{"formula": "Ce2PaRb3S6", "sg": "C2/m, #12", "xc": "r2SCAN+rVV10", "mean Bader basin volume (Rb) [Å³]": 27.9, "mean Bader basin volume (Ce) [Å³]": 21.3, "mean Bader basin volume (Pa) [Å³]": 21.3, "mean Bader basin volume (S) [Å³]": 33.4}
{"formula": "Ir2Ti3V3", "sg": "R32, #155", "xc": "r2SCAN", "mean Bader basin volume (Ti) [Å³]": 10.1, "mean Bader basin volume (V) [Å³]": 11.9, "mean Bader basin volume (Ir) [Å³]": 25.1}
{"formula": "RbLiHg2Br6", "sg": "P1", "xc": "r2SCAN+rVV10", "mean Bader basin volume (Rb) [Å³]": 29.6, "mean Bader basin volume (Li) [Å³]": 4.2, "mean Bader basin volume (Hg) [Å³]": 24.2, "mean Bader basin volume (Br) [Å³]": 39.2}
{"formula": "Cu7Ni4Pd", "sg": "P-1, #2", "xc": "r2SCAN", "mean Bader basin volume (Ni) [Å³]": 11.3, "mean Bader basin volume (Pd) [Å³]": 14.9, "mean Bader basin volume (Cu) [Å³]": 11.0}
{"formula": "MgInVO4", "sg": "P4122", "xc": "r2SCAN+U", "mean Bader basin volume (Mg) [Å³]": 4.5, "mean Bader basin volume (In) [Å³]": 14.3, "mean Bader basin volume (V) [Å³]": 7.9, "mean Bader basin volume (O) [Å³]": 13.5}
{"formula": "Ge4Y3", "sg": "Cmcm, #63", "xc": "r2SCAN", "mean Bader basin volume (Y) [Å³]": 16.5, "mean Bader basin volume (Ge) [Å³]": 26.4}
{"formula": "BaF6IrNa", "sg": "P312, #149", "xc": "r2SCAN", "mean Bader basin volume (Na) [Å³]": 7.9, "mean Bader basin volume (Ba) [Å³]": 26.6, "mean Bader basin volume (Ir) [Å³]": 14.2, "mean Bader basin volume (F) [Å³]": 16.5}
{"formula": "Mg2Au5Ga", "sg": "Pbam", "xc": "r2SCAN", "mean Bader basin volume (Mg) [Å³]": 5.6, "mean Bader basin volume (Au) [Å³]": 22.6, "mean Bader basin volume (Ga) [Å³]": 12.9}